{"compound": "BaCaNb2O6", "space_group": "P4/mmm, no. 123", "system": "+2.25% [100] uniaxial strain, lateral dimensions fixed", "method": "PET-MAD-S 1.6 (machine-learned potential)", "total energy per atom referenced to zero strain [meV/atom]": 6.638, "σ_uniaxial (tensile > 0) [GPa]": 6.860}